First-principles data

crystal, space group, system, method, result
orthorhombic CsKCu2Cd2S4, Cmm2, -, PET-OMAD-S (machine-learned potential), max. Γ phonon freq. (computed cell) 399.7 cm⁻¹
hexagonal LaAuSn, P63mc, -1% biaxial strain in the (0001) plane, DFT-r2SCAN, out-of-plane strain ε_⊥ for the (0001) orientation 1.668 %